crystal, symmetry, system, theory, mean transverse strain [%]
AgLiCl2, R-3m, -1.6% [1-100] uniaxial strain, GGA-PBEsol, 0.569